{"formula": "Mo2SSeTe2", "sg": "Pm", "case": "Vac_Te^0 (site 1 of 2), supercell of 36 atoms", "xc": "r²SCAN+rVV10", "average outward breathing displacement of the defect's nearest neighbours [angstrom]": -0.048, "max. displacement of host atoms [angstrom]": 0.157}
{"formula": "MoCoNi2", "sg": "Cmcm", "xc": "r²SCAN", "length of lattice vector a [angstrom]": 4.958, "unit cell dimension b [angstrom]": 8.853, "unit-cell parameter c [angstrom]": 4.164, "volumetric mass density [g/cm³]": 9.894, "average nearest-neighbor distance [angstrom]": 2.469, "shortest nearest-neighbor distance [angstrom]": 2.459}
{"formula": "CrB-type scandium monosilicide(100)", "case": "5.9 Å thick film", "xc": "r²SCAN", "DOS near EF (about ±0.2 eV) [states/eV per atom]": 1.082}
{"formula": "LaCu3Ge2(10-10)", "sg": "P6_3/mmc", "case": "3.5 Å thick film", "xc": "PBEsol", "work function φ [eV]": 3.9}
{"formula": "BeZnSiGeAs4", "sg": "I-4", "xc": "HSE06", "hole effective mass mh* harmonically averaged over directions [m_e]": 0.198, "energy relative to the composition-weighted average of BeZnGe2As4 and BeZnSi2As4 in their I-4 forms [meV per atom]": 3.834}
{"formula": "Sc2HfIr2(11-20)", "sg": "P-3m1", "case": "8.9 Å thick film", "xc": "r²SCAN+SOC", "remark": "doubtful: it includes the strain energy of another functional's geometry", "surface energy σ [J m-2]": 1.8}
{"formula": "Ag4Al3GaSe8", "sg": "P1", "xc": "PET-OMAD-S (machine-learned potential)", "volume [Å^3/atom]": 24}
{"formula": "In8P2SnAs5", "sg": "P2", "case": "two widely spaced dopants", "xc": "PBEsol", "theoretical E_gap (HOMO-LUMO) [eV]": 0.000}
{"formula": "TaNb3C2(100)", "sg": "Pmn2_1", "case": "9.2 Å thick film", "xc": "HSE06", "remark": "doubtful: it includes the strain energy of another functional's geometry", "surface energy σ [J m-2]": 3.5}
{"formula": "Cd4Hg6Se4Te5S", "sg": "Pm", "xc": "HSE06", "remark": "doubtful: it includes the strain energy of another functional's geometry", "energy relative to the composition-weighted average of Cd2Hg3Se2Te3 and Cd2Hg3Se2S3 in their R3m forms [meV per atom]": -4.728}
{"formula": "CsCuS", "sg": "Cmcm", "case": "(100) surface, 7.9 Å film", "xc": "HSE06", "theoretical band gap Eg [eV]": 1.3}
{"formula": "CaMg2Cu4(101)", "sg": "I4/mcm", "case": "11.1 Å thick film", "xc": "r²SCAN", "DOS near EF (about ±0.2 eV) [states/eV per atom]": 0.392}
{"formula": "CuGa4AlO8", "sg": "F-43m", "case": "neutral Al-on-Ga antisite, 28-atom cell", "xc": "PBEsol", "DOS near EF (about ±0.4 eV) [states/eV per atom]": 0.477}
{"formula": "Hf6Ga2N", "sg": "P-3m1", "xc": "r²SCAN", "formation energy [eV atom⁻¹]": -0.6}
{"formula": "Cu4ScInAl2Se8", "sg": "Amm2", "xc": "PET-MAD-S 1.6 (machine-learned potential)", "volume [Å^3/atom]": 23}
{"formula": "InGa3Al4N8", "sg": "P3m1", "case": "Zn substituting for Al (site 4 of 4), 1 in 12", "xc": "DD-r²SCANH", "theoretical E_gap (HOMO-LUMO) [eV]": 0.000}